Computed values

At the optPBE-vdW level, CrNi$_{2}$Te$_{4}$ [C2/m] (remark: doubtful: it includes the strain energy of another functional's geometry) shows a formation enthalpy of -0.11 eV atom⁻¹.